DFT results

rev-vdW-DF2 run on the reaction CH3C(CH)O* → CH3CCH* + O* on Al/Co-terminated CoAl(110) (remark: not checked against measurements) finished: ΔE of reaction with adsorbates at infinite separation = -1.07 eV
ωB97M-V//ωB97X-D3(BJ) run on gas-phase dissociation RuCpH → RuH + Cp (remark: not checked against measurements) finished: bond cleavage energy at 0 K = 3.75 eV
transition-state theory on ωB97M-V//r²SCAN+rVV10 run on AlN(0001) with three NH2 and one NH3 per four surface Al atoms, MoOF4 adsorbed, 1.00 nm² of surface per supercell (remark: not checked against measurements; includes a surface proton's move; the polar slab has an unscreened field) finished: Arrhenius desorption activation energy of the intact molecule at 250 °C = 0.87 eV, log10 of the rate coefficient for molecular desorption in s⁻¹ at 150 °C = 8.2, log10 of the rate coefficient for molecular desorption in s⁻¹ at 250 °C = 10.2, log10 of the rate coefficient for molecular desorption in s⁻¹ at 350 °C = 11.5, log10 of the rate coefficient for molecular desorption in s⁻¹ at 450 °C = 12.4
harmonic transition-state theory on rev-vdW-DF2 run on the reaction Ta(CH3)2* + H* → Ta(CH3)* + CH4* on Al-terminated Al3Ta(110) (remark: this method missed its lab check on barriers; a lower minimum lies just before the saddle) finished: log10(k_f/s⁻¹) at 200 °C, per site at unit coverages = 4.2, log10(k_f/s⁻¹) at 300 °C, per site at unit coverages = 5.7, log10(k_f/s⁻¹) at 400 °C, per site at unit coverages = 6.7
DFT-r2SCAN run on Pd3As [I-4], r2SCAN structure finished: resistivity–mean free path product for transport along a, constant-λ approximation = 32.7 ×10⁻¹⁶ Ω m², resistivity–mean free path product for transport along c, constant-λ approximation = 16.2 ×10⁻¹⁶ Ω m², constant-mean-free-path ρλ (harmonic mean over the three principal axes) = 24.4 ×10⁻¹⁶ Ω m²
DFT-HSE06 run on wurtzite GaN [P63mc], Tc on Ga's site, in its lowest form at each charge (remark: not checked against measurements) finished: hydrostatic strain-induced shift in formation energy for charge state q = +1 at ΔV/V = -1.5%, with E_F at the valence band maximum = 63 meV, hydrostatic strain-induced shift in formation energy for charge state q = +1 at ΔV/V = +1.5%, with E_F at the valence band maximum = -60 meV, strain-induced shift in formation energy under -2% in-plane biaxial strain on (001), q = +1, E_F = E_VBM = 244 meV, strain-induced shift in formation energy under +2% in-plane biaxial strain on (001), q = +1, E_F = E_VBM = -101 meV, formation energy at -1% strain under [100] uniaxial stress relative to the unstrained crystal, charge state +1, energetically most favourable orientation, Fermi level at the valence band maximum = 68 meV, formation energy at +1% strain under [100] uniaxial stress relative to the unstrained crystal, charge state +1, energetically most favourable orientation, Fermi level at the valence band maximum = -14 meV
PBE0-D3(BJ)//ωB97X-D3(BJ) run on the gas-phase dissociative electron attachment e⁻ + SiCl(OH)2 → SiCl(OH)⁻ + OH (remark: not checked against measurements) finished: thermochemical onset at 0 K = 2.93 eV
r²SCAN+rVV10 run on hydrogenated amorphous silicon carbide (SiC:H) with 42% H (modelled as Si40C44H60), reaction Si-H + H2O → Si-OH + H2 of one molecule with one Si-H bond, at one 1.48 Å bond picked as typical, with the attacked Si bonded to H at 1.48, C at 1.87, C at 1.89 and C at 1.90 Å, and the leaving H to 1 Si (remark: this method missed its lab check on reaction energies; the glass is a bond-switching model) finished: ΔG_rxn (25 °C, gas-phase byproduct, each gas at 1 bar) = -0.77 eV, ΔG_rxn (400 °C, gas-phase byproduct, each gas at 1 bar) = -0.66 eV, ΔG_rxn (900 °C, gas-phase byproduct, each gas at 1 bar) = -0.57 eV